Calculated properties

Q: What does HSE06 give for M'-lutetium tantalate in P2/c?
A: The calculated E_g (direct) is 6.11 eV and the calculated E_gap with SO coupling is 5.75 eV.

Q: What does HSE06 give for MgZrMo3O12 in Pna21?
A: The calculated E_g (direct) is 5.07 eV, the density is 3.20 g/cm3 and the energy relative to the most stable decomposition products is -24 meV/atom.